First-principles data

crystal	space group	case	functional	remark	result
MgZn4S5	R3m	(11-20) surface, 7.8 Å film	r²SCAN+rVV10	doubtful: it includes the strain energy of another functional's geometry	surface energy σ 0.65 J/m2
MnPd4Zn	No. 11	-	DFT-PBE	not the ground state	cell parameter a 5.434 angstrom; lattice parameter b 4.150 angstrom; cell length c 7.972 angstrom; density 10.10 g/cm3; mean nearest-neighbour (NN) spacing 2.622 angstrom; angle between the a and c axes of the conventional cell 92.37 degrees
GaInO6Sc2	No. 146	-	MACE-MPA-0 (machine-learned potential)	-	B0 166 GPa
AlB2-type CaGa2	P6/mmm	-	DFT-PBEsol	-	density of electronic states g(E) within roughly 0.2 eV on either side of the Fermi level 0.491 states/eV per atom; ⟨vF⟩ 5.681 10⁵ m/s
MoSeTe	No. 186	-	PET-OMAD-S+D3(BJ) (machine-learned potential)	-	B0 83 GPa
Al2CoCu	No. 31	-	DFT-PBEsol	-	ΔHf -0.32 eV/atom
AlAs4Ga3(11-20) surface	No. 156	slab thickness = 10.0 Å	DFT (LDA)	-	IP 5.31 eV
demicheleite-(Br) (BiBrS)	-	I at the S position, 1 of 8 replaced	PBE+D3(BJ)	-	cell parameter a 8.149 angstrom; lattice parameter b 4.125 angstrom; cell length c 9.971 angstrom; avg. dopant–NN distance (3 neighbors) 3.094 angstrom; relative change in mean atomic volume 4.167 %